formula & space group & system & theory & remark & result & experimental value \\
\hline
tetragonal Al$_5$P$_4$As & I$\bar{4}$m2 & phosphorus-site germanium (site 1 of 2), 1 in every 12 substituted & PBEsol & - & calculated max. energy gap near E$_F$ 1.096 eV; calculated energy of the lowest unoccupied state relative to the highest occupied state 0.000 eV & - \\
trigonal TaMoN$_2$(10$\bar{1}$0) slab & P$\bar{3}$m1 & slab thickness = 7.5 Å & WC & doubtful: it includes the strain energy of another functional's geometry & specific surface energy 2.33 J m⁻² & - \\
hexagonal ZrSSe & P6$_3$mc & neutral selenium self-interstitial, pure-element reservoirs, 24-atom supercell & r²SCAN+rVV10 & doubtful: it includes the strain energy of another functional's geometry & formation energy E$_f$ 1.01 eV & - \\
AlO$_3$Ti & R$\bar{3}$, No. 148 & substitutional Zr impurity at the Ti site, 1/8 substitution & SevenNet-0 (machine-learned potential) & - & substitution energy 0.05 eV & - \\
vacancy-ordered double perovskite K2PtBr6 & Fm-3m & (111) surface, 18.3 Å film & PBE & - & IP 6.25 eV & - \\
hexagonal TaWTe$_4$ & P$\bar{6}$m2 & tungsten-site antimony, 1 in every 4 substituted & LDA & doubtful: it includes the strain energy of another functional's geometry & substitution energy 2.11 eV & - \\
trigonal Ge & P$\bar{3}$m1 & neutral interstitial hydrogen atom, pure-element reservoirs, 36-atom supercell & PET-OMat-S (machine-learned potential) & - & formation energy E$_f$ 0.99 eV & - \\
Zr4WC5 & R-3m & neutral H interstitial, 30-atom cell, from the pure elements & r2SCAN & - & formation energy E$_f$ 0.64 eV & - \\
tetragonal InSiGeNbO$_8$ & I$\bar{4}$m2 & - & PBEsol & - & formation energy per atom -2.21 eV per atom & - \\
tetragonal Sr$_4$As$_2$O(100) slab & I4/mmm & slab thickness = 4.9 Å & PBE & - & mean NN distance 2.747 Å; slab thickness d between the centres of the outermost atoms 2.764 Å; minimum atomic pair distance r$_{min}$ 2.442 Å & - \\
tetragonal YNi$_2$Ge$_2$ & I4/mmm & - & PBE & - & a-axis lattice constant 4.073 Å; lattice constant c 9.816 Å & a = 4.042, c = 9.776 Å (ThCr2Si2 type) \\
β-Ga$_2$Se$_3$ & - & - & HSE06 & - & calculated max. energy gap near E$_F$ 2.042 eV; calculated energy of the lowest unoccupied state relative to the highest occupied state 2.042 eV & band gap = 2.04 eV (β, 77 K, indirect, electroabsorption) \\